Formula & System & Theory & Remark & Doping-induced shift of the lowest sublevel of the split conduction band edge (majority spin) [eV] & Spectral weight of the lowest CBM-derived majority-spin level [%] & Shift ΔE of the second-lowest CBM-derived majority-spin level upon doping [eV] & Majority-spin spectral weight of the second-lowest split conduction-band-edge level [%] & Doping-induced energy shift of the 3rd-lowest sublevel of the split conduction band edge, majority spin [eV] & w3 of the split conduction band minimum (majority spin) [%] \\
\hline
2H-MoSe2 (P63/mmc) with Cl on 6.25% of the Se sites (2.0×10²¹ cm⁻³) & bulk layered crystal, periodic array of neutral dopants, at the undoped r2SCAN+rVV10 lattice, site symmetry 3m, no spin-orbit coupling & LAK on r²SCAN+rVV10 geometries & not checked against measurements; another form is close in energy, and other methods may prefer it; its carriers are neither clearly free nor bound; the conduction band edge is ill-defined & -0.622 & 14 & -0.167 & 55 & 0.134 & 16 \\